Computed values

HSE03 predicts that Ca2AgAs (space group Fm-3m) (remark: doubtful: the k-points may have missed a band edge, or a crossing of bands) has a calculated Eg (direct) of 0.301 eV. QSGW gives SrCa2SSe2 (space group Immm) (biaxial ε∥ = -2.4%, (001) plane) a calculated Eg (direct) of 4.633 eV. HSE06+D3(BJ) gives Ga2Se2S (space group Cm) (biaxial ε∥ = -1.5%, (100) plane) a calculated Eg (direct) of 2.108 eV, an E(ε) − E(0) of 4.867 meV atom⁻¹ and an average of the two in-plane principal stresses (tension taken as positive) of -2.514 GPa. HSE06 hybrid DFT gives ScNaS2 (space group R-3m) a calculated Eg (direct) of 3.699 eV. AM05 gives SrLu2S2H4 (space group I4/mmm) ([100] axis strained by +1%, remaining dimensions unchanged) (remark: doubtful: the gap is so narrow that the bands may be crossed or inverted) a calculated Eg (direct) of 1.653 eV. B3LYP gives CdZnSeTe (space group P3m1) (biaxial ε∥ = -1.5%, (0001) plane) a calculated Eg (direct) of 1.200 eV, an E(ε) − E(0) of 3.726 meV atom⁻¹ and an average of the two in-plane principal stresses (tension taken as positive) of -1.282 GPa. HSE06 hybrid DFT gives Y3Sc2AlN6 (space group C2/m) a calculated Eg (direct) of 1.286 eV. DD-RSH-CAM gives Cd3ZnSe3Te (space group Cm) ([100] axis strained by +1.5%, remaining dimensions unchanged) a calculated Eg (direct) of 1.640 eV.